| formula | system | method | remark | result |
|---|---|---|---|---|
| single gas-phase pair of neutral Co and Cd atoms | lowest electronic state found, positive if the Cd end is positive | scalar-relativistic r2SCAN | - | dipole moment with the atoms 1.3 Å apart -1.00 D; dipole moment with the atoms 1.4 Å apart -1.38 D; dipole moment with the atoms 1.5 Å apart -0.33 D; dipole moment with the atoms 1.6 Å apart -0.05 D; dipole moment with the atoms 1.8 Å apart 0.07 D; dipole moment with the atoms 2 Å apart 0.11 D |
| aqueous-phase Si–N bond scission by HF + H₃O⁺ in the SiCN model cluster Si(NH₂)₃-N(CH₃)SiH₃ | 3 further explicit waters, etchant at 1 mol/L, its parts already together, associative path | PBE0-D3(BJ)/SMD//B3LYP-D4 | this method missed its lab check; probably overstates the barrier, as another protonated group would leave first; a lower path may exist; ωB97M-V's Si-N barriers are far below those from measured etch rates | maximum Gibbs energy rise from the reactants or any minimum to a later transition state at 25 °C 43.1 kJ/mol; decadic logarithm of the Eyring–Polanyi rate per bond in s⁻¹ at 25 °C with the pre-formed etchant complex at 1 mol dm⁻³ 5.2 |
| Ti(HBr)(NH)Br₃(a) → Ti(NH)Br₃(a) + HBr(a), TiN(100), N/Ti termination | - | harmonic transition-state theory on RPBE//rev-vdW-DF2 | freeing the products takes more than this barrier; a reactant or product has no intact minimum | log10 k_fwd (s⁻¹) at 200 °C 12.7; log10 k_fwd (s⁻¹) at 300 °C 12.6; log10 k_fwd (s⁻¹) at 400 °C 12.5 |
| face-centered cubic Pb | (111) top surface, current in that plane and perpendicular to [10-1], single crystal with fully diffuse surfaces | r2SCAN + a Boltzmann size-effect model | not checked against measurements; the phonons aren't converged; the lattice has imaginary phonons at 295 K in one or more functionals | electrical resistivity at T = 295 K for a square cross-section interconnect line with 5 nm width 32.9 μΩ-cm; electrical resistivity at T = 295 K for a square cross-section interconnect line with 10 nm width 25.1 μΩ-cm; electrical resistivity at T = 295 K for a square cross-section interconnect line with 20 nm width 21.3 μΩ-cm |